First-principles data

HSE06 on r2SCAN+rVV10 geometries gives layered hexagonal (held flat) Al0.67Sc0.33N with Y on 16.7% of the cation sites (clamped to the wurtzite phase's (0001) plane at +1% biaxial strain, one quasi-random Al24Sc16Y8N48 cell) (remark: not checked against measurements) an energy of the highest occupied state measured from the wurtzite film's, with the anions as the common reference of 1.01 eV and an E_CBM − E_CBM(wurtzite film), aligned at the anions of -0.66 eV.